Computed values

* Ta6CoSn2 (space group P31m), Bi substituting for Sn, 1 in 6: rev-vdW-DF2 (remark: doubtful: it includes the strain energy of another functional's geometry) energy of substitution 1.11 eV
* Ag2In5Sn (space group Cm), (010) slab, d_slab = 4.8 Å: HSEsol (remark: doubtful) density of states N(E) averaged over approximately E_F ± 0.2 eV 0.339 states/eV per atom
* CaAg2 (space group Imma), neutral Ag_Ca defect, supercell size: 24 atoms: HSE06 hybrid DFT density of states N(E) averaged over approximately E_F ± 0.4 eV 0.331 states/eV per atom
* In4GaAs2Sb3 (space group Imm2), (100) slab, d_slab = 8.9 Å: HSE06 hybrid DFT theoretical lowest direct bandgap 1.198 eV
* ScSbSeTe2 (space group P1), neutral Te-on-Sb antisite (site 2 of 3), 30-atom cell, from the pure elements: r²SCAN+D3(BJ) formation enthalpy 1.12 eV
* Fr2Zn2Te3 (space group C2/m), (010) surface, 11.2 Å film: mBEEF (remark: doubtful: the cell's symmetry or starting geometry may have kept it from a lower structure) theoretical band gap E_g 1.83 eV
* ScIn2AlGaN5 (space group Cm): HSE06 hybrid DFT polycrystalline shear modulus in the Voigt-Reuss-Hill approximation 70.56 GPa, VRH-averaged elastic modulus E 185.3 GPa, excess enthalpy over a mechanical mixture of Cm ScIn2Ga2N5 and Cm ScIn2Al2N5 0.443 meV/atom, Poisson's ratio (Voigt–Reuss–Hill average) 0.313, longitudinal sound velocity v_l (polycrystalline) 6.846 km s⁻¹, transverse sound velocity v_t of the polycrystalline aggregate 3.572 km s⁻¹
* TaCrGaC (space group P-6m2), neutral H_i defect, supercell size: 32 atoms: DFT (PBEsol) density of states N(E) averaged over approximately E_F ± 0.4 eV 0.662 states/eV per atom, total spin magnetic moment of the cell 0.000 Bohr magnetons, maximum site-projected spin moment 0.000 Bohr magnetons
* BaSc2O4 (space group I41/amd), Lu_Sc defect, on 1 of 8 sublattice sites: DFT (PBEsol) energy of substitution -0.01 eV
* MgTe2 (space group Pnnm), (010) slab, d_slab = 10.6 Å: HISS+SOC (remark: doubtful: it includes the strain energy of another functional's geometry) surface energy per unit area 0.32 J/m²
* Sr2CaInN (space group P4/mmm), Zr_Sr defect, on 1 of 16 sublattice sites: vdW-DF2 density of states N(E) averaged over approximately E_F ± 0.4 eV 0.773 states/eV per atom
* Sc2Zn3Si (space group Fmmm): r2SCAN meta-GGA atomic volume 16.7 Å3/atom
* Ca2AlGeAs (space group P-1), P_As defect, on 1 of 6 sublattice sites: DFT (PBEsol) theoretical occupied-unoccupied gap 0.000 eV
* CoAl6Si2 (space group P-62m), Ge_Si defect, Ge doping level: 25%: DFT (PBEsol) density of states N(E) averaged over approximately E_F ± 0.4 eV 0.265 states/eV per atom
* TiNbFe4 (space group F-43m): r2SCAN meta-GGA (remark: doubtful) unit-cell edge length a 6.856 angstrom
* Ca2Pd4CuAs3 (space group P-4m2): DFT (PBEsol) density of states N(E) averaged over approximately E_F ± 0.4 eV 0.491 states/eV per atom